Simulation summary

4H-CSi (space group P6_3mc), titanium-on-silicon substitution adjacent to a phosphorus-on-silicon substitution (Ti_Si–P_Si), 4H polytype, charge 0, spin 1/2, on the quasi-cubic site of Si and the quasi-cubic site of Si, about C1 symmetry, nucleus: Si with 4 C at 1.84 to 1.89 Å, 3.09 Å from the atom with the most spin | DD-PBE0 on HSE06 geometries (remark: the isotropic part lacks core polarization) | ²⁹Si isotropic hyperfine coupling constant -26.0 MHz | anisotropic part b of the silicon-29 hyperfine interaction (where A∥ = a + 2b) -1.88 MHz
diamond cubic Si (space group Fd-3m), antimony substitutional adjacent to a gold substitutional (Sb_Si–Au_Si), charge 0, spin 1, about C3v symmetry, nucleus: Si with 4 Si at 2.35 to 2.37 Å, 3.83 Å from the atom with the most spin, mean of 6 alike | DD-PBE0 on HSE06 geometries (remark: the ground state is unsure; the isotropic part lacks core polarization) | ²⁹Si isotropic hyperfine coupling constant -6.94 MHz | anisotropic part b of the silicon-29 hyperfine interaction (where A∥ = a + 2b) -2.00 MHz
zinc-blende GeSi, chromium-on-silicon substitution (Cr_Si), an ordered alloy, charge -1, spin 3/2, about C3v symmetry, nucleus: Si with 4 Ge at 2.40 Å, 7.85 Å from the atom with the most spin, mean of 6 alike | DD-PBE0 on HSE06 geometries (remark: may be spin-contaminated; the isotropic part lacks core polarization) | ²⁹Si isotropic hyperfine coupling constant 1.28 MHz | anisotropic part b of the silicon-29 hyperfine interaction (where A∥ = a + 2b) 0.31 MHz
beta-Si3N4 (space group P63/m), Nb on Si's site, charge -1, spin 1, about Cs symmetry, nucleus: Si with 4 N at 1.69 to 1.75 Å, 3.34 Å from the atom with the most spin, mean of 2 alike | hybrid DFT (HSE06) (remark: the isotropic part lacks core polarization) | ²⁹Si isotropic hyperfine coupling constant -18.9 MHz | anisotropic part b of the silicon-29 hyperfine interaction (where A∥ = a + 2b) -0.81 MHz
HfSiO4 (space group I41/amd), Mn on Hf's site, charge 0, spin 3/2, about C2v symmetry, nucleus: Si with 4 O at 1.63 to 1.64 Å, 3.68 Å from the atom with the most spin, mean of 2 alike | hybrid DFT (HSE06) (remark: the isotropic part lacks core polarization) | ²⁹Si isotropic hyperfine coupling constant -3.55 MHz | anisotropic part b of the silicon-29 hyperfine interaction (where A∥ = a + 2b) -0.44 MHz